DFT results

PBE predicts that a thin film exposing the (001) face of AuGa (about 10 Å thick, with Al for the outermost Ga) has an average nearest-neighbor distance ⟨dNN⟩ of 2.617 angstrom, a vertical height h between the lowest and highest atoms of 8.121 angstrom and a separation between a replacement atom and the closest atom in the rest of the thin film of 2.543 angstrom.
r²SCAN+D3(BJ) gives a two-dimensional (2D) nanosheet of rhombohedral BiSbSe₃ in No. 160 (2 layers) an average nearest-neighbor distance ⟨dNN⟩ of 2.855 angstrom, a vertical height h between the lowest and highest atoms of 16.65 angstrom and a mean interlayer distance of 9.729 angstrom.
PBE predicts that the (11-20) surface of CdHgSe2 in P3m1 (6.6 Å film) has an average nearest-neighbor distance ⟨dNN⟩ of 2.638 angstrom, a separation of the film's two opposite outermost atomic planes of 4.747 angstrom and a shortest interatomic contact of 2.602 angstrom.
PBEsol gives a (10-10)-oriented surface of hexagonal CuO in No. 186 (5.3 Å film) an average nearest-neighbor distance ⟨dNN⟩ of 1.818 angstrom, a separation of the film's two opposite outermost atomic planes of 3.781 angstrom and a shortest interatomic contact of 1.815 angstrom.
PBE predicts that a (001)-oriented surface of pseudobrookite Fe₂TiO₅ (10.1 Å film) (remark: not the ground state) has an average nearest-neighbor distance ⟨dNN⟩ of 1.893 angstrom, a separation of the film's two opposite outermost atomic planes of 8.688 angstrom and a shortest interatomic contact of 1.786 angstrom.
PBEsol gives a (11-20)-oriented surface of CuPt-ordered In₀.₅Ga₀.₅As in No. 160 (6.2 Å film) an average nearest-neighbor distance ⟨dNN⟩ of 2.491 angstrom, a separation of the film's two opposite outermost atomic planes of 4.810 angstrom and a shortest interatomic contact of 2.428 angstrom.
PBEsol gives a (001)-oriented surface of monoclinic TaAs₂ in No. 12 (13.5 Å film) an average nearest-neighbor distance ⟨dNN⟩ of 2.567 angstrom, a separation of the film's two opposite outermost atomic planes of 11.90 angstrom and a shortest interatomic contact of 2.441 angstrom.
PBEsol gives a (100)-oriented surface of tetragonal LaRu₂Si₂ in No. 139 (6.3 Å film) an average nearest-neighbor distance ⟨dNN⟩ of 2.523 angstrom, a separation of the film's two opposite outermost atomic planes of 4.231 angstrom and a shortest interatomic contact of 2.328 angstrom.
PBEsol predicts that a (001)-oriented surface of orthorhombic PtNi₂ in No. 71 (15.5 Å film) has an average nearest-neighbor distance ⟨dNN⟩ of 2.507 angstrom, a separation of the film's two opposite outermost atomic planes of 13.92 angstrom and a shortest interatomic contact of 2.482 angstrom.
PBEsol predicts that a (001)-oriented surface of tetragonal LuNi₄P₂ in No. 136 (8.9 Å film) has an average nearest-neighbor distance ⟨dNN⟩ of 2.292 angstrom, a separation of the film's two opposite outermost atomic planes of 7.186 angstrom and a shortest interatomic contact of 2.179 angstrom.
r2SCAN predicts that a (001)-oriented surface of orthorhombic ordered Zr₀.₂Ti₀.₈N in No. 71 (7.6 Å film) has an average nearest-neighbor distance ⟨dNN⟩ of 2.024 angstrom, a separation of the film's two opposite outermost atomic planes of 6.050 angstrom and a shortest interatomic contact of 1.979 angstrom.
PBE gives a thin film exposing the (110) face of NiPt (about 8 Å thick ({100} on the underlying cubic axes), with Au for the outermost Pt) an average nearest-neighbor distance ⟨dNN⟩ of 2.584 angstrom, a vertical height h between the lowest and highest atoms of 6.056 angstrom and a separation between a replacement atom and the closest atom in the rest of the thin film of 2.659 angstrom.